Simulation summary

Within r2SCAN+rVV10, ordered GeSe0.25Te0.75 [Pm, no. 6] is found to have a formation energy of -0.07 eV per atom.